cubic TiN [No. 225], open step along [11-2] on the N-terminated (111) surface, unreconstructed single-layer step, (243) vicinal, 8.9 Å terraces, second-lowest-energy PBEsol edge termination at midway chemical potentials, least-coordinated atom N with 2 neighbours, stoichiometric / PBEsol (remark: may include a rearrangement that the flat terrace's cell can't make) / step relaxation energy per period (unrelaxed minus relaxed) -788 meV